First-principles data

- porous organosilicate glass (SiCOH) with two methyl groups to three Si (modelled as Si27C18O45H54), reaction Si-O + HBr → Si-Br + H-O of one molecule with one Si-O bond, at one 1.64 Å bond picked for a low transition state, with the attacked Si bonded to 3 O and 1 C, and the leaving O to 2 Si at an angle of 133° to the bond, in the product: r2SCAN+rVV10 (remark: the glass is a bond-switching model) distance from the attacked Si to the leaving O 3.17 Å, distance from the attacked Si to the molecule's Br 2.26 Å, distance from the molecule's Br to the transferred H 2.35 Å, distance from the leaving O to the transferred H 0.97 Å
- La2Si2O7 glass, reaction Si-O + H2O → Si-OH + H-O of one molecule with one Si-O bond, at one 1.6 Å bond picked as typical, with the attacked Si bonded to 4 O, and the leaving O to 1 Si and 2 La at angles of 124° and 134° to the bond, at the transition state: r2SCAN+rVV10 (remark: a learned potential made the glass; other bonds change too; the highest of 3 saddles; a higher saddle may lie on the way) distance from the attacked Si to the leaving O 2.44 Å, distance from the attacked Si to the molecule's O 1.67 Å, distance from the molecule's O to the transferred H 2.35 Å, distance from the leaving O to the transferred H 0.98 Å
- FSG (SiOF) with 7 at.% F (modeled as Si36F8O68), reaction Si-O + NH3 → Si-NH2 + H-O of one molecule with one Si-O bond, single typical site, bond length 1.62 Å, target Si coordination: 4 O, leaving O coordination: 2 Si, bond angle at O: 142°, evaluated for the reaction product: r2SCAN+rVV10 (remark: the glass is a bond-switching model) distance from the attacked Si to the leaving O 3.31 Å, distance from the attacked Si to the molecule's N 1.71 Å, distance from the molecule's N to the transferred H 1.67 Å, distance from the leaving O to the transferred H 0.99 Å
- Na2Si2O5 glass, reaction Si-O + H2O → Si-OH + H-O of one molecule with one Si-O bond, at one 1.67 Å bond picked for a low product, with the attacked Si bonded to 4 O, and the leaving O to 2 Si and 1 Na at angles of 92° and 150° to the bond, in the product: r2SCAN+rVV10 (remark: a learned potential made the glass; other bonds change too) distance from the attacked Si to the leaving O 3.81 Å, distance from the attacked Si to the molecule's O 1.66 Å, distance from the molecule's O to the transferred H 3.80 Å, distance from the leaving O to the transferred H 1.00 Å
- SiO2 glass, reaction Si-O + HBr → Si-Br + H-O of one molecule with one Si-O bond, at the saddle point for breaking one 1.63 Å bond between the attacked Si (bonded to 4 O) and the leaving O (bonded to 2 Si, bond angle 122°), selected for its low transition state: r2SCAN+rVV10 (remark: a learned potential made the glass) distance from the attacked Si to the leaving O 2.28 Å, distance from the attacked Si to the molecule's Br 2.34 Å, distance from the molecule's Br to the transferred H 2.43 Å, distance from the leaving O to the transferred H 0.98 Å
- a-SiO2 with OH:Si = 1:6 (Si36O75H6 cell), reaction Si-O + NH3 → Si-NH2 + H-O of one molecule with one Si-O bond, reactant state with the molecule at the site, one scissile bond of 1.63 Å picked for a low-energy TS, attacked Si centre bearing 4 O, departing O bearing 2 Si at 138° to the scissile bond: r2SCAN+rVV10 (remark: the glass is a bond-switching model) distance from the attacked Si to the leaving O 1.73 Å, distance from the attacked Si to the molecule's N 1.94 Å, distance from the molecule's N to the transferred H 1.02 Å, distance from the leaving O to the transferred H 2.36 Å
- a-SiO_x with x = 1.75 (simulation cell: Si40O70), reaction Si-O + NH3 → Si-NH2 + H-O of one molecule with one Si-O bond, post-reaction structure for one scissile bond (1.63 Å, chosen for a low TS), attacked Si center bound to 4 O, leaving-group O to 2 Si at 137° to the scissile bond: r2SCAN+rVV10 (remark: the glass is a bond-switching model) distance from the attacked Si to the leaving O 2.90 Å, distance from the attacked Si to the molecule's N 1.72 Å, distance from the molecule's N to the transferred H 1.71 Å, distance from the leaving O to the transferred H 0.99 Å
- low-k organosilicate glass (SiCOH) with a 1:1 CH3:Si ratio (Si22C22O33H66 supercell), reaction Si-O + HCl → Si-Cl + H-O of one molecule with one Si-O bond, at one 1.64 Å bond picked for a low transition state, with the attacked Si bonded to O at 1.61, O at 1.64, O at 1.64 and C at 1.84 Å, and the leaving O to 2 Si at an angle of 127° to the bond, with the molecule beside it, before it reacts: r2SCAN+rVV10 (remark: the glass is a bond-switching model) distance from the attacked Si to the leaving O 1.66 Å, distance from the attacked Si to the molecule's Cl 4.19 Å, distance from the molecule's Cl to the transferred H 1.31 Å, distance from the leaving O to the transferred H 1.79 Å
- Si4O5N2 glass, reaction Si-O + NH3 → Si-NH2 + H-O of one molecule with one Si-O bond, unreacted molecule next to one representative bond, d(Si–O) = 1.62 Å, ∠Si–O–Si = 124°, attacked Si bound to 3 O + 1 N, leaving O to 2 Si: r2SCAN+rVV10 (remark: a learned potential made the glass) distance from the attacked Si to the leaving O 1.62 Å, distance from the attacked Si to the molecule's N 3.17 Å, distance from the molecule's N to the transferred H 1.02 Å, distance from the leaving O to the transferred H 2.31 Å
- a-SiO_x with x = 1.5 (simulation cell: Si44O66), reaction Si-O + HF → Si-F + H-O of one molecule with one Si-O bond, at one 1.65 Å bond picked for a low transition state, with the attacked Si bonded to 3 O and 1 Si, and the leaving O to 2 Si at an angle of 136° to the bond, with the molecule beside it, before it reacts: r2SCAN+rVV10 (remark: the glass is a bond-switching model) distance from the attacked Si to the leaving O 1.67 Å, distance from the attacked Si to the molecule's F 3.84 Å, distance from the molecule's F to the transferred H 0.95 Å, distance from the leaving O to the transferred H 1.73 Å
- Al2SiO5 glass, reaction Si-O + H2O → Si-OH + H-O of one molecule with one Si-O bond, single typical site, bond length 1.6 Å, target Si coordination: 4 O, leaving O coordination: 2 Si, bond angle at O: 137°, evaluated for the reaction product: r2SCAN+rVV10 (remark: a learned potential made the glass; other bonds change too; the attacked bond doesn't fully break) distance from the attacked Si to the leaving O 1.74 Å, distance from the attacked Si to the molecule's O 1.84 Å, distance from the molecule's O to the transferred H 3.28 Å, distance from the leaving O to the transferred H 0.98 Å
- Si32C16O48H32 model of organosilicate glass (SiCOH) in which one bridge in four is CH2, reaction Si-O + H2O → Si-OH + H-O of one molecule with one Si-O bond, unreacted molecule next to one representative bond, d(Si–O) = 1.63 Å, ∠Si–O–Si = 145°, attacked Si bound to 2 O + 2 C, leaving O to 2 Si: r2SCAN+rVV10 (remark: the glass is a bond-switching model) distance from the attacked Si to the leaving O 1.63 Å, distance from the attacked Si to the molecule's O 4.06 Å, distance from the molecule's O to the transferred H 0.97 Å, distance from the leaving O to the transferred H 4.73 Å